Computed values

gaseous AlH(NiPr2)⁻, anion of: (diisopropylamido)hydridoaluminium; ωB97M-V//ωB97X-D3(BJ); ground-state multiplicity: 1
amorphous InZnO_x (In/Zn = 1/3), O atom (bonded to 4 Zn; 3.03 Å from the defect) at interstitial H (charge -1; as a hydroxyl; nearest metals Zn at 2.2 Å, Zn at 2.4 Å, Zn at 2.4 Å, In at 2.6 Å and Zn at 2.7 Å); LAK on r²SCAN geometries (remark: such values missed their lab check; a learned potential made the glass; it may ionize in a larger cell; metals trap two of the electrons, and in HSE06 such forms are almost never as stable as charge +1; includes a lasting rearrangement of the glass); oxygen-17 quadrupolar coupling C_Q: -3.05 MHz
Al-Ta co-doped m-Hf0.5Zr0.5O2 (P21/c), 3.12 cat% Al and 3.12 cat% Ta, zero pressure, one Hf15Zr15AlTaO64 SQS; r²SCAN (remark: not checked against measurements); computed band gap (counting any defect levels): 4.07 eV
amorphous SiO2 film surface with an areal OH density of 4.1/nm², reaction Ru(chd)(CO)3 → Ru(chd)(CO)2* + CO (Ru(chd)(CO)3 = tricarbonyl(1,3-cyclohexadiene)ruthenium) at a full inhibitor layer of bis(dimethylamino)dimethylsilane (bound by SiMe2(NMe2)2 + H* → SiC4H12N* + C2H7N; 2.1 per nm²), less one molecule per cell,, surface cell area 1.45 nm², p = 10 Pa; transition-state theory on HSE06-D3(BJ)//r²SCAN+rVV10 (remark: not checked against measurements; one patch of a glass that a learned potential made; the reference layer relaxed to a lower form; the slab has a lower form; with estimated vibrations); log10 of the net turnover frequency in s⁻¹ at 150 °C, neglecting competing reactions: -10.7; log10 of the net turnover frequency in s⁻¹ at 250 °C, neglecting competing reactions: -8.7; log10 of the net turnover frequency in s⁻¹ at 350 °C, neglecting competing reactions: -7.3
amorphous In-Ga-Zn oxide (In:Ga:Zn = 3:1:1), H atom (neighbours Ga at 1.67 Å (which has 4 O), In at 1.79 Å (5 O); nearest O at 2.35 and 2.44 Å) at interstitial H (charge -1; as H on metal; nearest metals Ga at 1.7 Å, In at 1.8 Å, Zn at 2.7 Å, In at 3.2 Å and In at 3.3 Å); HSE06 on r²SCAN geometries (remark: such values missed their lab check, which had only other elements; a learned potential made the glass; usually not the lowest form at this charge); C_Q (e²qQ/h) of ²H: 0.106 MHz; quadrupole asymmetry parameter η: 0.04
gas-phase reaction PH2(tBu) + H2O → PH2(OH) + isobutane; CCSD(T)//PBE0-D3(BJ) (remark: not checked against measurements); reaction enthalpy at 298 K: -2.4 kJ mol⁻¹
gas-phase dissociative electron attachment e⁻ + ZnMe(NHtBu) → ZnMe⁻ + NHtBu; r²SCAN-D4//ωB97X-D3(BJ) (remark: not checked against measurements); thermochemical threshold at 0 K: 2.45 eV
Si(nPr)Cl3 adsorbed on hydroxylated anatase TiO2(001), with 4.7 terminal OH per nm², coverage 0.78 per nm², intact; ωB97M-V//r²SCAN+rVV10 (remark: not checked against measurements; the real surface's reconstruction is left out); adsorption energy E_ads (negative = exothermic): -0.85 eV
wurtzite-structure AlN with 6.25% cation-site occupancy by hafnium and 2.08% charge-compensating metal-site vacancies, (0001) film, +3% epitaxial strain, one Al44Hf3N48 SQS supercell, single-domain state; GGA-PBEsol (remark: not checked against measurements); stiffness tensor element c11: 302 GPa; stiffness tensor element c12: 101 GPa; stiffness tensor element c13: 107 GPa; stiffness tensor element c33: 202 GPa; stiffness tensor element c44: 114 GPa
first transition state in the aqueous cleavage of the Ti-N bond of Ti(OH)3-NH2 (a cluster model of the oxidised surface of a nitride of Ti) by HF with H3O⁺, 3 further explicit waters, etchant at 1 mol/L, its parts already together, a path on which the metal first binds the new group; at this point: Ti-F forms and 2 H transfers; ωB97M-V/SMD//B3LYP-D4; Ti-N WBO (bond to leaving group): 0.40; IAO charge on the central Ti atom: 1.41 e; q_IAO(leaving N): -0.78 e; Wiberg bond index of the forming Ti–F bond: 0.12
CH3C adlayer on Si-terminated NiSi2(111), 1.15 nm² of surface per periodic cell; rev-vdW-DF2 (remark: not checked against measurements); average formation energy per adsorbate at a coverage of 0.9 nm⁻², relative to gas-phase CH4 and H2: 2.52 eV
pristine NiSi(010) in the Pnma setting with b as the smallest lattice parameter, F atom (bonded to Si of the surface; one of 2 alike) of reacted F2 (split into 2 × F (on Si)), at a coverage of 0.89/nm²; r²SCAN on r²SCAN+rVV10 geometries (remark: the thin slab distorts; the surface is metastable, as it has a lower form; other products may be lower); ground-state QTAIM charge of F: -0.86 e; q_Bader(F) with the core hole (hole charge included): -0.08 e; core-hole-induced increase in the adsorbate's Bader electron count (overestimates CT): 0.24
an isolated pair of neutral As and Os atoms, lowest electronic state found, head-on collision, by centre-of-mass energy; scalar-relativistic PBE0 (remark: not checked against measurements); minimum internuclear distance at a collision energy of 1000 eV: 0.673 Å; minimum internuclear distance at a collision energy of 3000 eV: 0.4984 Å
alpha-Al2O3 (R-3c, #167), N at an interstitial site, charge 0, spin 1/2, about C1 symmetry, nucleus: O with 1 N at 1.31 Å and 1 Al at 1.72 Å, 1.31 Å from the atom with the most spin; HSE; principal component of A(¹⁷O) with the smallest absolute value: 29.6 MHz; ¹⁷O principal hyperfine coupling constant (middle by magnitude): 30.5 MHz; ¹⁷O HFC principal value A_ii (greatest in magnitude): -175 MHz; core-polarization contribution to the ¹⁷O isotropic hyperfine coupling constant: 55.9 MHz
wurtzite-structure GaN, uniform switching path through layered-hexagonal, (0001) film, ε_biax = +1%; r²SCAN+rVV10; V_TS per cation: 22.06 Å^3; axial ratio c/a at the transition state: 1.542; computed band gap (at the transition state): 2.26 eV
CH3CH2OH on EtCp-precovered Ru(0001) (1.9 EtCp/nm²), 1.59 nm² of surface per periodic cell; rev-vdW-DF2 (remark: this method missed its lab check on clean surfaces; the clean surface's cell may differ in width; it binds differently on the clean surface); weakening of adsorption relative to the clean surface (positive if weaker): 0.18 eV